1. beta-Ga$_2$O$_3$, Ca–Ge complex (CaGa–GeGa), charge +1, spin 1/2, on the Ga site with 4 O at a mean 1.84 Å and the Ga site with 6 O at a mean 2.00 Å, about C1 symmetry, nucleus: Ga with 4 O at 1.81 to 1.91 Å, 1.91 Å from the atom with the most spin: DD-PBE0 on HSE06 geometries (remark: the isotropic part lacks core polarization) isotropic ⁶⁹Ga hyperfine coupling a -73.2 MHz, axial ⁶⁹Ga hyperfine coupling b (A∥ = a + 2b) 1.91 MHz
2. hexagonal GaN, Cd–Cd complex (CdGa–CdGa), charge -1, spin 1/2, about Cs symmetry, nucleus: Ga with 4 N at 1.92 to 1.96 Å, 4.59 Å from the atom with the most spin, mean of 2 alike: HSE (remark: the isotropic part lacks core polarization) isotropic ⁶⁹Ga hyperfine coupling a -18.3 MHz, axial ⁶⁹Ga hyperfine coupling b (A∥ = a + 2b) 0.84 MHz
3. ZB GaAs, B–H complex ($\mathrm{B_{Ga}}$–$\mathrm{H_{i}}$), charge 0, spin 1/2, about C3v symmetry, nucleus: Ga with 4 As at 2.44 to 2.46 Å, 5.95 Å from the atom with the most spin, mean of 3 alike: r2SCAN on HSE06 geometries (remark: the isotropic part lacks core polarization; in a test radical the isotropic part was over 25% off the all-electron value) isotropic ⁶⁹Ga hyperfine coupling a 45.0 MHz, axial ⁶⁹Ga hyperfine coupling b (A∥ = a + 2b) 3.98 MHz